DFT results

r2SCAN+rVV10 predicts that the etch step (*O)2SiF2 + CF2(g) → (*O)SiF2-CF2-*O (CF2 inserting into the Si-O back bond) on amorphous SiO2 with a surface F coverage of 4.1 nm⁻² (1.45 nm² cell, site where one silicon atom initially has bonds of 1.56 and 1.58 Å to fluorine and 1.60 and 1.61 Å to oxygen and loses the 1.61 Å bond) (remark: this method missed its lab check on barriers; one patch of a glass that a learned potential made; one site of one small amorphous model; the surface is metastable, as it has a lower form) has an E_a (from the adsorbed state) of 0.54 eV, a transition-state energy relative to the separated reactants of 0.23 eV, an activation energy of the reverse reaction of 0.98 eV and an overall energy barrier (largest rise from any state to a later one) of 0.54 eV.
RPBE//r2SCAN+rVV10 predicts that the reaction PH2* → PH* + H* (decomposition of an adsorbed fragment; the group's H moves to a surface Si atom that is two bonds from its site, and its P atom bonds to a surface Si atom that is two bonds from its site) at the two atoms of one dimer (Si-PH2 and Si-H) on otherwise clean Si(001)-2×1 at ε∥ = −3.0% (2.22 nm² surface cell) (remark: r2SCAN+rVV10 missed its lab check on barriers; a bare dimer is flat rather than buckled in some state) has an E_a of 1.02 eV and a reverse reaction barrier of 1.08 eV.